According to PBEsol on HSE06 geometries, the N self-interstitial (N_i) in BN in F-43m (charge 0, spin 1/2, about D2 symmetry, nucleus: B with 4 N at 1.56 to 1.58 Å, 2.87 Å from the atom with the most spin, mean of 4 alike) has an isotropic ¹¹B hyperfine coupling constant of -0.28 MHz, a dipolar hyperfine coupling T of ¹¹B (A∥ = a_iso + 2T) of 0.69 MHz, an e²qQ/h for ¹¹B of -0.13 MHz and a N↑ − N↓ in the atom's Voronoi cell of 0.000 electrons.